Computed values

scalar-relativistic r²SCAN predicts that an isolated neutral He–Be atom pair (lowest electronic state found, positive when Be carries the partial positive charge) has a μ(R = 0.05 Å) of 0.01 D, a μ(R = 0.07 Å) of 0.03 D, a μ(R = 0.1 Å) of 0.13 D, a μ(R = 0.125 Å) of 0.38 D, a μ(R = 0.15 Å) of -0.49 D and a μ(R = 0.2 Å) of -0.85 D.
PBE0-D3(BJ) gives gaseous Ti(NMe2)3(iPr-amd) (iPr-amd: N,N'-diisopropylacetamidinato) a magnitude of the dipole moment of 2.28 D, a highest occupied molecular orbital eigenvalue, ε_HOMO of -5.43 eV, a calculated energy difference between the LUMO and the HOMO of 4.92 eV, an E_ZPE of 1286.2 kJ/mol, a standard entropy S° at 298 K of 752 J/(mol K) and a harmonic frequency of the strongest IR band of 2954 1/cm.
ωB97X-D3(BJ) predicts that gaseous Zn(CH3)I has a permanent electric dipole moment (μ) of 2.06 D.
scalar-relativistic r²SCAN predicts that an isolated neutral Rh–Hg atom pair (lowest electronic state found, positive when Hg carries the partial positive charge) has a μ(R = 0.9 Å) of -1.20 D, a μ(R = 1 Å) of -1.70 D, a μ(R = 1.1 Å) of 0.65 D, a μ(R = 1.2 Å) of -1.23 D, a μ(R = 1.3 Å) of -1.34 D and a μ(R = 1.4 Å) of -0.93 D.
PBE0-D3(BJ) gives gaseous SbMe2(OSiMe3) a magnitude of the dipole moment of 1.08 D, a highest occupied molecular orbital eigenvalue, ε_HOMO of -6.61 eV, a calculated energy difference between the LUMO and the HOMO of 6.06 eV, an E_ZPE of 491.5 kJ/mol, a standard entropy S° at 298 K of 513 J/(mol K) and a harmonic frequency of the strongest IR band of 953 1/cm.
ωB97X-D3(BJ) predicts that gaseous Ni(C2H5)Cp has a permanent electric dipole moment (μ) of 1.87 D.
ωB97X-D3(BJ) predicts that gaseous TaHBr4 has a permanent electric dipole moment (μ) of 0.52 D.
PBE0-D3(BJ) gives gaseous ReCp(CO)2(N2) a magnitude of the dipole moment of 4.43 D, a highest occupied molecular orbital eigenvalue, ε_HOMO of -6.40 eV, a calculated energy difference between the LUMO and the HOMO of 5.58 eV, an E_ZPE of 291.7 kJ/mol, a standard entropy S° at 298 K of 442 J/(mol K) and a harmonic frequency of the strongest IR band of 2031 1/cm.
ωB97M-V without VV10//ωB97X-D3(BJ) predicts that gaseous IrH(chd) (name: (1,3-cyclohexadiene)hydridoiridium) has a magnitude of the dipole moment of 2.44 D.
rev-vdW-DF2 predicts that gaseous AlC8ClH19N, the monomer of Al2(NEt2)2(tBu)2Cl2 (from the crystal with space group P-1, 1 formula unit per primitive cell, hypothetical packing copied from the Ga analogue) has a net dipole moment of 2.26 D and a minimum harmonic wave number of 30 1/cm.
PBE0-D3(BJ) predicts that gaseous HfEt2 has a magnitude of the dipole moment of 0.39 D, a highest occupied molecular orbital eigenvalue, ε_HOMO of -4.70 eV, a calculated energy difference between the LUMO and the HOMO of 3.36 eV, an E_ZPE of 327.6 kJ/mol, a standard entropy S° at 298 K of 407 J/(mol K) and a harmonic frequency of the strongest IR band of 3033 1/cm.
ωB97M-V without VV10//ωB97X-D3(BJ) predicts that gaseous PtBr(CO) (name: bromo(carbonyl)platinum) has a magnitude of the dipole moment of 3.33 D.
scalar-relativistic r²SCAN predicts that an isolated neutral S–Y atom pair (lowest electronic state found, positive when Y carries the partial positive charge) has a μ(R = 1.1 Å) of 1.38 D, a μ(R = 1.2 Å) of 1.51 D, a μ(R = 1.3 Å) of -1.63 D, a μ(R = 1.4 Å) of -0.14 D, a μ(R = 1.5 Å) of 0.75 D and a μ(R = 1.6 Å) of 1.68 D.
scalar-relativistic r²SCAN predicts that an isolated neutral Mn–Xe atom pair (lowest electronic state found, positive when Xe carries the partial positive charge) has a μ(R = 1.3 Å) of -0.83 D, a μ(R = 1.4 Å) of -1.04 D, a μ(R = 1.5 Å) of -1.01 D, a μ(R = 1.6 Å) of -0.85 D, a μ(R = 1.8 Å) of 3.86 D and a μ(R = 2 Å) of 3.89 D.
scalar-relativistic r²SCAN gives an isolated neutral Rb–La atom pair (lowest electronic state found, positive when La carries the partial positive charge) a μ(R = 0.35 Å) of -4.23 D, a μ(R = 0.4 Å) of -0.09 D, a μ(R = 0.45 Å) of -1.03 D, a μ(R = 0.5 Å) of -0.97 D, a μ(R = 0.6 Å) of -0.80 D and a μ(R = 0.7 Å) of 0.14 D.
PBE0-D3(BJ) predicts that gaseous Sn(thd)2 (thd: 2,2,6,6-tetramethyl-3,5-heptanedionato) has a magnitude of the dipole moment of 2.90 D, a highest occupied molecular orbital eigenvalue, ε_HOMO of -6.52 eV, a calculated energy difference between the LUMO and the HOMO of 5.31 eV, an E_ZPE of 1481.2 kJ/mol, a standard entropy S° at 298 K of 834 J/(mol K) and a harmonic frequency of the strongest IR band of 1568 1/cm.
ωB97M-V without VV10//ωB97X-D3(BJ) gives gaseous CoO (name: cobalt monoxide) a magnitude of the dipole moment of 5.15 D.
scalar-relativistic r²SCAN gives an isolated pair of neutral Be and Lu atoms (lowest electronic state found, positive if the Lu end is positive) a μ(R = 1 Å) of 3.56 D, a μ(R = 1.1 Å) of 3.68 D, a μ(R = 1.2 Å) of 3.63 D, a μ(R = 1.3 Å) of 3.44 D, a μ(R = 1.4 Å) of 3.20 D and a μ(R = 1.5 Å) of 3.04 D.
ωB97M-V without VV10//ωB97X-D3(BJ) predicts that gaseous TeCl3 (name: tellurium trichloride) has a magnitude of the dipole moment of 1.32 D.
ωB97M-V without VV10//ωB97X-D3(BJ) predicts that gaseous RhMeCl (name: chloro(methyl)rhodium) has a magnitude of the dipole moment of 4.32 D.
ωB97X-D3(BJ) gives gaseous Hf(SiCl3)Cl3 a permanent electric dipole moment (μ) of 1.22 D.
scalar-relativistic r²SCAN predicts that an isolated neutral F–Sc atom pair (lowest electronic state found, positive when Sc carries the partial positive charge) has a μ(R = 1.5 Å) of -0.12 D.
PBE0-D3(BJ) gives gaseous CH3CCCCH a μ_D of 1.38 D, an orbital energy of the HOMO, ε_HOMO of -7.17 eV, a calculated ε_LUMO − ε_HOMO of 6.68 eV, a ZPVE of 173.4 kJ/mol and a standard entropy S° at 298 K of 293 J/(mol K).
scalar-relativistic r²SCAN predicts that an isolated neutral P–In atom pair (lowest electronic state found, positive when In carries the partial positive charge) has a μ(R = 1.2 Å) of 1.05 D, a μ(R = 1.3 Å) of 1.36 D, a μ(R = 1.4 Å) of 1.72 D, a μ(R = 1.5 Å) of 2.09 D, a μ(R = 1.6 Å) of 2.46 D and a μ(R = 1.8 Å) of 3.10 D.
scalar-relativistic r²SCAN gives an isolated neutral F–Mo atom pair (lowest electronic state found, positive when Mo carries the partial positive charge) a μ(R = 0.2 Å) of -1.78 D, a μ(R = 0.25 Å) of -1.77 D, a μ(R = 0.3 Å) of -1.77 D, a μ(R = 0.35 Å) of -1.83 D, a μ(R = 0.4 Å) of -1.95 D and a μ(R = 0.45 Å) of -2.32 D.
PBE0-D3(BJ) predicts that gaseous GaF has a magnitude of the dipole moment of 2.36 D, a highest occupied molecular orbital eigenvalue, ε_HOMO of -7.95 eV, a calculated energy difference between the LUMO and the HOMO of 6.53 eV, an E_ZPE of 3.6 kJ/mol, a standard entropy S° at 298 K of 228 J/(mol K) and a harmonic frequency of the strongest IR band of 610 1/cm.
ωB97M-V without VV10//ωB97X-D3(BJ) predicts that gaseous GeH3(NH2) (name: aminogermane) has a magnitude of the dipole moment of 1.05 D.
ωB97M-V without VV10//ωB97X-D3(BJ) gives gaseous InCl3(NCMe) (name: (acetonitrile)trichloroindium) a magnitude of the dipole moment of 9.38 D.
scalar-relativistic r²SCAN gives an isolated pair of neutral K and Pt atoms (lowest electronic state found, positive if the Pt end is positive) a μ(R = 0.3 Å) of 3.78 D, a μ(R = 0.35 Å) of 3.45 D, a μ(R = 0.4 Å) of 3.04 D, a μ(R = 0.45 Å) of 1.56 D, a μ(R = 0.5 Å) of -0.39 D and a μ(R = 0.6 Å) of -1.19 D.
PBE0-D3(BJ) gives gaseous Ru(MeCp)2 a μ_D of 0.55 D, an orbital energy of the HOMO, ε_HOMO of -5.87 eV, a calculated ε_LUMO − ε_HOMO of 5.70 eV, a ZPVE of 591.0 kJ/mol and a standard entropy S° at 298 K of 443 J/(mol K).
ωB97X-D3(BJ) gives gaseous Si(OH)3(OCH(CH3)2) a permanent electric dipole moment (μ) of 0.52 D.
PBE0-D3(BJ) gives gaseous Ni(CO)3(OH2) a magnitude of the dipole moment of 3.81 D, a highest occupied molecular orbital eigenvalue, ε_HOMO of -6.81 eV, a calculated energy difference between the LUMO and the HOMO of 4.93 eV, an E_ZPE of 126.4 kJ/mol, a standard entropy S° at 298 K of 432 J/(mol K) and a harmonic frequency of the strongest IR band of 2106 1/cm.